| crystal | space group | case | method | remark | result |
|---|---|---|---|---|---|
| rocksalt strontium sulfide | Fm-3m, #225 | - | PBEsol | - | hole eff. mass (directional harmonic avg.) 0.509 m₀ |
| YLiTe2 | R-3m, #166 | - | PBEsol | - | hole eff. mass (directional harmonic avg.) 0.456 m₀; isotropic shear modulus μ (Hill approximation) 22.17 GPa; polycrystalline Young's modulus (Hill) 55.27 GPa; second-order elastic constant C11 73.98 GPa; second-order elastic constant C12 20.64 GPa |
| cubic strontium fluoride | - | +1.5% biaxial strain in the (110) plane | WC | doubtful | hole eff. mass (directional harmonic avg.) 2.161 m₀ |
| Al2GaP2As | P3m1, #156 | - | PBEsol+D3(BJ) | - | hole eff. mass (directional harmonic avg.) 0.275 m₀ |